First-principles data

[HISS] C dangling-bond site backed by three Si and substituted with B, near the Al2O3/4H-SiC(0001) interface, in the 4H-SiC, 1.1 Å away from interface 2 with Al2O3, C face (000-1) (remark: one site in one model; not checked against measurements): passivation reaction energy (negative if exothermic) exchanging atoms with α-rhombohedral B and graphite (Fermi level at mid-gap of 4H-SiC) = 1.23 eV